Simulation summary

triclinic V2Cu3O8 (#2), germanium-for-vanadium substitution (Ge_V), 1 of 4 replaced / r²SCAN+D3(BJ)-ATM / M_tot per cell 5 Bohr magnetons / largest local spin magnetic moment μ_spin 0.688 Bohr magnetons
orthorhombic NbAg3Se2Te2 (#35), cadmium-for-silver substitution (CdAg) (site 2 of 2), 1 of 12 replaced / r²SCAN+rVV10 / M_tot per cell 1 Bohr magnetons / largest local spin magnetic moment μ_spin 0.362 Bohr magnetons
monoclinic AlGa7N6P2 (#6), neutral gallium monovacancy (VGa) (site 4 of 5), supercell of 32 atoms / DFT (r2SCAN) (remark: doubtful: the moment doesn't fit the electron count, so bands are partly filled on this k-mesh) / M_tot per cell 1.148 Bohr magnetons / largest local spin magnetic moment μ_spin 0.293 Bohr magnetons
orthorhombic MoI3 (#59), neutral molybdenum on the iodine site (MoI) (site 2 of 4), supercell of 32 atoms / DFT (r2SCAN) / M_tot per cell 1 Bohr magnetons / largest local spin magnetic moment μ_spin 2.223 Bohr magnetons
rhombohedral Sc3LaO6 (#146), zirconium-for-lanthanum substitution (ZrLa), 1 of 4 replaced / DFT-PBEsol / M_tot per cell 1 Bohr magnetons / largest local spin magnetic moment μ_spin 0.215 Bohr magnetons
AlSb (F-43m), Cu substituting for Al, 1 in 27 / r²SCAN+rVV10 (remark: doubtful: the moment doesn't fit the electron count, so bands are partly filled on this k-mesh) / M_tot per cell 1.25 Bohr magnetons / largest local spin magnetic moment μ_spin 0.177 Bohr magnetons
monoclinic Al2GaYN4 (#6), zinc-for-gallium substitution (ZnGa), 1 of 4 replaced / DFT-PBEsol / M_tot per cell 1 Bohr magnetons / largest local spin magnetic moment μ_spin 0.175 Bohr magnetons
orthorhombic KHS (#63), antimony-for-sulfur substitution (SbS), 1 of 8 replaced / PBEsol+D3(BJ) / M_tot per cell 1 Bohr magnetons / largest local spin magnetic moment μ_spin 0.306 Bohr magnetons
MgGeO3 ilmenite, tungsten-for-magnesium substitution (WMg), 1 of 8 replaced / DFT (r2SCAN) (remark: doubtful: the moment doesn't fit the electron count, so bands are partly filled on this k-mesh) / M_tot per cell 2.519 Bohr magnetons / largest local spin magnetic moment μ_spin 2.067 Bohr magnetons
MgMn4O8 (C2), S substituting for O (site 4 of 4), 1 in 16 / DFT (r2SCAN) / M_tot per cell 0.000 Bohr magnetons / largest local spin magnetic moment μ_spin 3.655 Bohr magnetons
c-BAs, iron-for-boron substitution (FeB), 1 of 27 replaced / DFT-PBEsol / M_tot per cell 1 Bohr magnetons / largest local spin magnetic moment μ_spin 0.833 Bohr magnetons
BiTaO4 (P-1), Ge substituting for Bi (site 2 of 2), 1 in 4 / HLE17 / M_tot per cell 0.998 Bohr magnetons / largest local spin magnetic moment μ_spin 0.393 Bohr magnetons